Computed values

- Ga₂MgSiAs₄ (No. 121): DFT (r2SCAN) lowest optical phonon at the zone centre (negative if imaginary) 83.10 cm⁻¹
- BiNbO4 (Cmc21), +2.25% uniaxial strain along [010]: HISS calculated band gap 4.3 eV; vs measured: unstrained BiNbO4 (phase not stated): band gap 2.6 eV
- AuSiAs (No. 160): DFT-PBEsol (remark: doubtful) mean electronic relative permittivity 13.65, long-wavelength refractive index (mean over directions) 3.695
- TiAgCuFr₂S₄ (No. 21): r²SCAN+D3(BJ)-ATM volume 27 Å³ per atom
- K3Sc2AlSb3H3 (R3): PET-MAD-S 1.6+D3(BJ) (machine-learned potential) bulk modulus 21 GPa
- ordered Mg₀.₅Cd₀.₅I (No. 194): WC (remark: doubtful) electron effective mass 0.42 electron masses
- ZnRbCsTe (No. 119): PET-OMat-S (machine-learned potential) volume 44 Å³ per atom
- SnZnRhIr (No. 216): PET-MAD-S 1.6 (machine-learned potential) formation energy -0.4 eV per atom
- Ti2WPd3Ge3 (Amm2): DFT-PBEsol elastic Debye temperature 379.8 K
- Na2In2SeTe3 (C2): DFT (LDA) hole mass (harmonic mean over directions) 0.364 m_e
- GaK₂F₅ (No. 123): DFT-PBEsol formation energy -2.8 eV per atom
- beta-ZrSi (Cmcm), +2% biaxial strain in the (010) plane: HISS density of states within about 0.2 eV of the Fermi level 0.222 states/eV per atom, energy relative to the unstrained cell 15.54 meV/atom, mean in-plane stress, positive in tension 6.870 GPa
- ordered Sb₂Te₀.₇₅S₂.₂₅ (No. 6): PET-OMat-S+D3(BJ) (machine-learned potential) highest zone-centre vibration of the computed cell 312.3 cm⁻¹, energy of mixing from Sb2S3 and Sb2Te3 in the Pnma structure 23.82 meV/atom
- AlZnCu₂ (No. 225), constrained to the Ir₂ZnAl lattice: vdW-DF-cx density of states within about 0.2 eV of the Fermi level 0.179 states/eV per atom, mean Fermi velocity 14.06 10⁵ m/s
- Al₂ZrSi₂ (No. 164): PET-MAD-S 1.6 (machine-learned potential) shear modulus (Hill average) 34.48 GPa, Young's modulus (Hill average) 92.85 GPa, elastic constant C11 122.5 GPa, elastic constant C12 87.86 GPa, elastic constant C13 74.29 GPa, elastic constant C33 204.4 GPa
- SnPb₃S₄ (No. 166), under an applied pressure of 2 GPa: DFT-PBEsol volume 24 Å³ per atom